First-principles data

Q: What does HSE06 give for S_O in paralaurionite (Pb(OH)Cl)?
A: The (+2/0) charge transition level above the VBM is 0.77 eV, the (+2/0) charge transition level below the CBM is 3.01 eV, the (0/-2) charge transition level above the VBM is 3.49 eV and the (0/-2) charge transition level below the CBM is 0.30 eV.